Calculated properties

Formula, Case, Method, Remark, ⁶⁷Zn quadrupolar coupling constant C_Q [MHz]
amorphous InGaZnO4 (cooled at 3 K/ps), "Zn atom (bonded to 4 O at 1.90 to 2.08 Å), defect-free, quenched sample 4", LAK on r2SCAN geometries, such values missed their lab check; a learned potential made the glass, 36.4